Within a dielectric-dependent hybrid + spin-orbit coupling, the PbSnO₃/BiScO₃ interface (substrate: BiScO₃(001)) (remark: this method failed a lab check: barrier for electrons) is found to have an electron barrier from the first layer into the second of 0.616 eV. Within HSE06, S in place of Ge or Si at the interface of CoSi2(001) on Si0.5Ge0.5(001) (1.62×10¹⁴ per cm²) (remark: another sort of site lies lower; a nearly equal site gives another shift; the contact is strongly strained; a lone dopant may differ; an idealized interface; the same calculation in r2SCAN failed its lab check) is found to have a segregation energy (from the interior of Si0.5Ge0.5) of -1.68 eV, a segregation energy (from the interior of CoSi2) of -0.69 eV and a partition energy (inside CoSi2 less inside Si0.5Ge0.5) of -1.00 eV. In2Se3-oct on HfS3 was studied in HSE06 with r2SCAN's spin-orbit shift, where its calculated lower sheet's gap equals 1.937 eV and its calculated upper sheet's gap equals 1.504 eV. Within r²SCAN, the Al₂O₃–crystalline Ta₃MoC₄ interface, with 7 interfacial O atoms per nm² (remark: a learned potential made the glass; this method failed its lab check) is found to have an effective work function of 4.534 eV.